Calculated properties

## Sr-La-Sn compound SrLaSn2 (space group Pmc21)
r²SCAN results
net moment: 0.1 μB per atom

## MnPt6Ge (manganese platinum germanide) (space group P4/mmm)
r²SCAN results
net moment: 0.0 μB per atom